LaNi2AsN (Cmcm) was studied in r2SCAN meta-GGA, where its bulk modulus equals 148 GPa. Within r2SCAN meta-GGA, Si2BAs (R3m, rhombohedral) is found to have a bulk modulus of 106 GPa. FeAl4Si (I4/mcm, tetragonal) was studied in r2SCAN meta-GGA, where its bulk modulus equals 117 GPa. HgCd2O3 (C2/m) was studied in r2SCAN meta-GGA, where its bulk modulus equals 72 GPa. Within r²SCAN+U, gadolinium chromite (Pnma, orthorhombic) is found to have a bulk modulus of 203 GPa. strontium zinc oxide (Pnma, orthorhombic) was studied in r²SCAN+rVV10, where its bulk modulus equals 106 GPa. Within r²SCAN+rVV10, ThSbTe (P4/nmm) is found to have a bulk modulus of 76 GPa. Within r²SCAN+rVV10, silicon disulfide (P2_1/c, monoclinic) is found to have a bulk modulus of 16 GPa. Within r2SCAN meta-GGA, strontium dialuminate (Pnma, orthorhombic) is found to have a bulk modulus of 35 GPa. SbSe2 (C2/m, monoclinic) was studied in r²SCAN+rVV10, where its bulk modulus equals 29 GPa. Within r²SCAN+U, ilmenite-type calcium metaplumbate is found to have a bulk modulus of 117 GPa. Within r2SCAN meta-GGA, V4SiC3 (P6_3/mmc, hexagonal) is found to have a bulk modulus of 253 GPa. Within r2SCAN meta-GGA, LaAu (Pnma, orthorhombic) is found to have a bulk modulus of 72 GPa. Within r2SCAN meta-GGA, CsSmO2 (P6_3/mmc, hexagonal) is found to have a bulk modulus of 81 GPa. Within r2SCAN meta-GGA, SmZrSn (I4/mmm, tetragonal) is found to have a bulk modulus of 75 GPa. LiAg2In4 (P4/mmm) was studied in r2SCAN meta-GGA, where its bulk modulus equals 56 GPa.